Simulation summary

When TaIrSn (F-43m) is calculated with PET-OMat-S (machine-learned potential), the modulus of rigidity (Hill average) is 68.60 GPa, the Hill-averaged Young's modulus is 183.5 GPa, the single-crystal elastic constant C11 is 280.0 GPa, the single-crystal elastic constant C12 is 141.8 GPa, the single-crystal elastic constant C44 is 68.28 GPa and the isotropic Poisson ratio (VRH) is 0.337.
When ordered In0.8Ga0.2N (I-4, #82) is calculated with PBEsol, the modulus of rigidity (Hill average) is 60.38 GPa, the Hill-averaged Young's modulus is 159.0 GPa, the single-crystal elastic constant C11 is 209.0 GPa, the single-crystal elastic constant C12 is 101.3 GPa, the single-crystal elastic constant C13 is 122.2 GPa and the single-crystal elastic constant C33 is 189.4 GPa.
We ran PET-OMat-S (machine-learned potential) on Sr2Cu3Sn (R-3m, #166) and found that its modulus of rigidity (Hill average) is 20.03 GPa, its Hill-averaged Young's modulus is 53.12 GPa, its single-crystal elastic constant C11 is 81.87 GPa, its single-crystal elastic constant C12 is 31.96 GPa, its single-crystal elastic constant C13 is 38.70 GPa and its single-crystal elastic constant C33 is 75.99 GPa.
We ran PBEsol on Cd2SnS3 (P-3m1, #164) and found that its modulus of rigidity (Hill average) is 31.02 GPa, its Hill-averaged Young's modulus is 81.76 GPa, its single-crystal elastic constant C11 is 115.5 GPa, its single-crystal elastic constant C12 is 54.51 GPa, its single-crystal elastic constant C13 is 56.77 GPa and its single-crystal elastic constant C33 is 106.3 GPa.
When Ti2PtRhCu2Al2 (P-4m2) is calculated with PBEsol, the modulus of rigidity (Hill average) is 46.90 GPa, the Hill-averaged Young's modulus is 129.4 GPa, the single-crystal elastic constant C11 is 276.2 GPa, the single-crystal elastic constant C12 is 93.44 GPa, the single-crystal elastic constant C13 is 168.2 GPa and the single-crystal elastic constant C33 is 203.2 GPa.
When ordered Ba0.5Sr0.5Te (R3m, #160) is calculated with PET-MAD-S 1.6 (machine-learned potential), the modulus of rigidity (Hill average) is 17.35 GPa, the Hill-averaged Young's modulus is 44.16 GPa, the single-crystal elastic constant C11 is 49.99 GPa, the single-crystal elastic constant C12 is 21.47 GPa, the single-crystal elastic constant C13 is 20.98 GPa and the single-crystal elastic constant C33 is 66.84 GPa.
We ran PET-OMat-S (machine-learned potential) on ScNbO4 (scandium orthoniobate) (C2/c, #15) and found that its modulus of rigidity (Hill average) is 49.88 GPa, its Hill-averaged Young's modulus is 134.6 GPa, its isotropic Poisson ratio (VRH) is 0.349, its polycrystalline longitudinal sound velocity is 6.641 km/s, its transverse elastic wave velocity in the polycrystal is 3.194 km/s and its Debye temperature from elastic constants is 474.7 K.
We ran PET-OMAD-S (machine-learned potential) on BaRh2Cu (R-3m) and found that its modulus of rigidity (Hill average) is 31.28 GPa, its Hill-averaged Young's modulus is 82.13 GPa, its single-crystal elastic constant C11 is 195.0 GPa, its single-crystal elastic constant C12 is 60.28 GPa, its single-crystal elastic constant C13 is 15.75 GPa and its single-crystal elastic constant C33 is 119.1 GPa.
We ran SevenNet-0 (machine-learned potential) on Ta2Nb2V2AsP5 (Cm) and found that its modulus of rigidity (Hill average) is 61.11 GPa, its Hill-averaged Young's modulus is 163.0 GPa, its highest phonon frequency at q = 0 for the cell used in the calculation is 352.0 cm^-1, its alloy formation enthalpy from the Cm parent compounds Ta2Nb4AsP5 and Ta2V4AsP5 is 0.702 meV atom⁻¹, its isotropic Poisson ratio (VRH) is 0.334 and its polycrystalline longitudinal sound velocity is 5.582 km/s.
When NiGeO3 (R-3, #148) is calculated with MACE-MPA-0 (machine-learned potential), the modulus of rigidity (Hill average) is 99.59 GPa, the Hill-averaged Young's modulus is 257.5 GPa, the single-crystal elastic constant C11 is 368.8 GPa, the single-crystal elastic constant C12 is 149.8 GPa, the single-crystal elastic constant C13 is 123.8 GPa and the single-crystal elastic constant C33 is 335.4 GPa.
When Mg6CdO7 (R-3m, #166) is calculated with PET-MAD-S 1.6 (machine-learned potential), the modulus of rigidity (Hill average) is 110.8 GPa, the Hill-averaged Young's modulus is 270.0 GPa, the single-crystal elastic constant C11 is 314.6 GPa, the single-crystal elastic constant C12 is 82.08 GPa, the single-crystal elastic constant C13 is 73.86 GPa and the single-crystal elastic constant C33 is 348.2 GPa.
We ran MACE-MPA-0 (machine-learned potential) on BaYTe2 (P4/mmm) and found that its modulus of rigidity (Hill average) is 24.13 GPa, its Hill-averaged Young's modulus is 61.14 GPa, its single-crystal elastic constant C11 is 71.49 GPa, its single-crystal elastic constant C12 is 46.64 GPa, its single-crystal elastic constant C13 is 10.80 GPa and its single-crystal elastic constant C33 is 114.3 GPa.
We ran PET-MAD-S 1.6 (machine-learned potential) on CaHe2HfF6 (Fm-3m, #225) and found that its modulus of rigidity (Hill average) is 16.25 GPa, its Hill-averaged Young's modulus is 44.35 GPa, its single-crystal elastic constant C11 is 138.1 GPa, its single-crystal elastic constant C12 is 13.14 GPa, its single-crystal elastic constant C44 is 3.39 GPa and its isotropic Poisson ratio (VRH) is 0.365.
We ran PET-OMat-S (machine-learned potential) on HfZrSi (P4/nmm, #129) and found that its modulus of rigidity (Hill average) is 39.12 GPa, its Hill-averaged Young's modulus is 106.2 GPa, its single-crystal elastic constant C11 is 146.9 GPa, its single-crystal elastic constant C12 is 136.7 GPa, its single-crystal elastic constant C13 is 75.87 GPa and its single-crystal elastic constant C33 is 252.0 GPa.
We ran PET-MAD-S 1.6 (machine-learned potential) on Sr4SnP (P4/mmm, #123) and found that its modulus of rigidity (Hill average) is 12.36 GPa, its Hill-averaged Young's modulus is 32.58 GPa, its single-crystal elastic constant C11 is 49.45 GPa, its single-crystal elastic constant C12 is 28.28 GPa, its single-crystal elastic constant C13 is 13.37 GPa and its single-crystal elastic constant C33 is 59.74 GPa.
When Ba2Cu2SSe2 (C2/m) is calculated with PBEsol, the modulus of rigidity (Hill average) is 25.96 GPa, the Hill-averaged Young's modulus is 67.13 GPa, the isotropic Poisson ratio (VRH) is 0.293, the polycrystalline longitudinal sound velocity is 3.842 km/s, the transverse elastic wave velocity in the polycrystal is 2.079 km/s and the Debye temperature from elastic constants is 241.6 K.